Computed values

| compound | system | method | Hirshfeld charge on the Sc atom [e] | least positive Hirshfeld charge on one amido ligand [e] | most positive Hirshfeld charge on one amido ligand [e] | Hirshfeld spin population on the Sc atom | lowest Hirshfeld spin population on one amido ligand | highest Hirshfeld spin population on one amido ligand |
|---|---|---|---|---|---|---|---|---|
| gaseous Sc(NH2)3⁺ | doublet, cation of: triamidoscandium | ωB97X-D3(BJ) | 0.99 | -0.12 | 0.06 | -0.03 | 0.00 | 0.51 |